hexagonal BeAl (space group P-6m2), at a pressure of 12 GPa / DFT (LDA) / lattice constant a: 2.594 Å / lattice constant c: 3.813 Å / density: 2.690 g/cm³ / mean distance to the nearest neighbour: 2.424 Å / shortest distance from Be to its first shell of neighbours: 2.424 Å / longest distance from Be to its first shell of neighbours: 2.594 Å
CuGaO2 (space group R3m) / DFT-PBE / density of states within about 0.2 eV of the Fermi level: 0.384 states/eV per atom / mean Fermi velocity: 1.687 10⁵ m/s
orthorhombic hafnium monosilicide (HfSi) (space group Cmmm), at the lattice parameters of TiSi / WC (remark: doubtful) / density of states within about 0.2 eV of the Fermi level: 0.321 states/eV per atom
orthorhombic BaScO<sub>2</sub>I (space group Cmcm) / DFT-PBEsol / formation energy: -2.84 eV/atom
cubic LuScAl<sub>2</sub>O<sub>6</sub> (space group Fm-3m) / DFT-PBEsol / density: 6.446 g/cm³ / mean distance to the nearest neighbour: 1.963 Å / lattice constant a: 7.250 Å / mean distance from the Sc site to its 12 nearest neighbours: 2.563 Å
GdNi9Ge2 (space group I41/amd) / PBE+U / net magnetic moment: 0.58 μB/atom
orthorhombic Ta<sub>2</sub>WMo<sub>3</sub> (space group Amm2), +4.5% [001]/[100] shear strain / DFT-r2SCAN / mean distance to the nearest neighbour: 2.666 Å / shortest distance from Ta to its first shell of neighbours: 2.717 Å / longest distance from Ta to its first shell of neighbours: 2.847 Å
tetragonal Zr<sub>2</sub>Co<sub>2</sub>In (space group P4/mbm) / MACE-MPA-0 (machine-learned potential) / formation energy: -0.36 eV/atom
tetragonal Pb<sub>2</sub>ZrSnO<sub>6</sub> (space group I4/m) / DFT-r2SCAN / volume: 13.8 Å³/atom
PbSnNF, sheet, +2.4% biaxial strain in its plane / DFT-PBEsol / mean distance to the nearest neighbour: 2.302 Å / height between the outermost atoms: 2.446 Å / shortest distance from Pb to its first shell of neighbours: 2.396 Å / longest distance from Pb to its first shell of neighbours: 2.417 Å
cubic Laves phase Au<sub>2</sub>Na, +1.5% uniaxial strain parallel to [110] / LDA (VWN) / density of states within about 0.2 eV of the Fermi level: 0.245 states/eV per atom
ZrSi4C5 (space group I-4) / PET-MAD-S 1.6 (machine-learned potential) / volume: 11.4 Å³/atom
rhombohedral In<sub>2</sub>Ga<sub>2</sub>AlSb<sub>5</sub> (space group R3m) / PET-OMat-S (machine-learned potential) / shear modulus (Hill average): 21.85 GPa / Young's modulus (Hill average): 55.78 GPa
W2Cr5N7 (space group P-6m2) / DFT (LDA) (remark: doubtful: it includes the strain energy of another functional's geometry) / formation energy: -0.78 eV/atom
tetragonal LiLaVO<sub>4</sub> (space group P4/nmm), FM / DFT-PBE / computed band gap: 0.00 eV
HgZnSSe (space group R3m) / DFT-PBE (remark: doubtful: it includes the strain energy of another functional's geometry) / formation energy: -0.45 eV/atom